GGA-PBE predicts that the (110) surface of 3C-SiC in F-43m (4.7 Å film, hydrogen-capped) has a film thickness t between the outermost non-hydrogen atom centers of 3.064 angstrom and a shortest distance between non-H atoms of 1.875 angstrom.
PBE+D3(BJ) gives Ge substituting for Al in In2AlGaSSe3 in P3m1 (1 in 4) an a of 3.861 angstrom, a cell length c of 16.33 angstrom, an average distance from the impurity site to the 4 nearest atoms of 2.589 angstrom and a per-atom volume change ΔV/V0 of 1.157 %.
LDA predicts that a sheet of Ga6TeSe2S3 (remark: doubtful) has an E_vac − E_CBM of 4.1 eV.
r²SCAN predicts that neutral interstitial C (C_i) in hexagonal Sc3YB8 in #191 (24-atom cell, from the pure elements) has a formation enthalpy of 2.5 eV.
GGA-PBE predicts that the monoclinic ordered Hf0.5Zr0.5O2(010) surface in #11 (5.4 Å film) (remark: doubtful: it includes the strain energy of another functional's geometry) has a specific surface energy of 1.4 J/m².
r2SCAN+SOC predicts that monoclinic Mo3W2Nb in #12 has a density of electronic states g(E) within roughly 0.2 eV on either side of the Fermi level of 0.448 states/eV per atom.
r2SCAN+D3(BJ) gives the rock-salt LiCl(001) surface (15.4 Å film) a calculated Eg of 6.8 eV. Experimentally, bulk LiCl (NaCl structure, Fm-3m) has a band gap of 9.3 eV.
r2SCAN+rVV10 gives trigonal ordered PtSe1.5Te0.5 in #164 a density of electronic states g(E) within roughly 0.4 eV on either side of the Fermi level of 0.287 states/eV per atom.
PBE+D3(BJ) predicts that rhombohedral Sn2KRbO3 in #166 has a volume of 22 A^3/atom.
GGA-PBEsol gives the tetragonal Sc2AlN3(001) surface in #139 (13.1 Å film) an E_vac − E_CBM of 2.8 eV.
GGA-PBEsol predicts that the tetragonal Al2NiRu(110) surface in #123 (4.2 Å film) has a specific surface energy of 2.3 J/m².
PBE+D3 predicts that Ga at the Al position (Ga_Al) (next to 1 As and 3 P) in rhombohedral ordered AlP0.5As0.5 in #160 (1 in 14) has a calculated widest band gap in the vicinity of the Fermi level of 1.492 eV and a calculated gap between the highest occupied and lowest unoccupied levels of 1.492 eV.